Simulation summary

Zr–O bond-breaking reaction with two HF in aqueous etching of ZrO$_2$, modeled by the Zr(OH)$_3$-OZr(OH)$_3$ cluster, route starting with metal binding of the new group, in 1 M pre-associated etchant with 3 extra explicit solvent waters by ωB97M-V/SMD//B3LYP-D4 (remark: this method missed its lab check; includes the metal's uptake of water; the metal may hold too few waters; forms with a further bridge, which can be much lower, were left out) → electronic energy of the first saddle point (Zr–F bond formation) measured from the separated reactants -145.0 kJ/mol, second-intermediate electronic energy (bond not yet cleaved, incoming non-water group coordinated to the metal, zero at infinitely separated reactants) -219.7 kJ/mol, electronic energy at the third saddle point (forming Zr···F bond) with the separated reactants taken as zero -197.3 kJ/mol, ΔE$_{el}$ of INT3 relative to the separated reactants, bond intact and a new non-water group on the metal -268.5 kJ/mol
aqueous cleavage of the Ge-Si bond of Ge(OH)2-Si on an edge of a ten-atom cage cut from silicon and capped with H, as on a (100) face, with Si elsewhere (a cluster model of SiGe) by water, 3 additional explicit water molecules, pure water, direct pathway without an adduct by ωB97M-V/SMD//B3LYP-D4 (remark: this method missed its lab check; no saddle was found, so a constrained structure stands in for it) → electronic energy of the first transition state relative to the separated reactants (Ge-O forms, Ge-Si breaks and H transfer) 75.8 kJ/mol
cleavage of Ge–O in Ge(GeH$_3$)$_3$–OGeH$_3$ by HF (aq.), native Ge oxide cluster model, 3 additional explicit water molecules, 1 M etchant, associative mechanism by ωB97M-V/SMD//B3LYP-D4 (remark: this method missed its lab check; no saddle was found, so a constrained structure stands in for it) → electronic energy of the first saddle point (Ge–F bond formation) measured from the separated reactants 15.1 kJ/mol, electronic energy of TS2 (Ge-O bond cleavage) relative to the separated reactants -35.7 kJ/mol
oxidation of the Ge-Sn bond in the GeSn cluster model Ge(OH)$_3$-SnH$_3$ by aqueous peracetic acid, 3 extra explicit H2O, [etchant] = 1 M, multistep oxidation pathway by ωB97M-V/SMD//B3LYP-D4 (remark: this method missed its lab check; a structure keeps a stray imaginary mode) → electronic energy of the first saddle point (Ge–O bond formation) measured from the separated reactants 20.8 kJ/mol